Computed values

Within r2SCAN+rVV10, trigonal BiSb₂ (P3̄m1, #164) is found to have a colour CIELAB (L*) of 90, a colour CIELAB (a*) of -3, a colour CIELAB (b*) of -2 and a colour CIELAB (C*) of 4.

Within r2SCAN meta-GGA, tetragonal Au₄GaZn₃ (I4/mmm, #139) is found to have a colour CIELAB (L*) of 88, a colour CIELAB (a*) of 1, a colour CIELAB (b*) of 1 and a colour CIELAB (C*) of 1.

Within r2SCAN meta-GGA, orthorhombic AlCuGaMn (Pmmm, #47) is found to have a colour CIELAB (L*) of 77, a colour CIELAB (a*) of -3, a colour CIELAB (b*) of 5 and a colour CIELAB (C*) of 6.

hexagonal Mo₁₂P₇ (P6̄, #174) was studied in r2SCAN meta-GGA, where its colour CIELAB (L*) equals 81, its colour CIELAB (a*) equals 0.00, its colour CIELAB (b*) equals 2 and its colour CIELAB (C*) equals 2.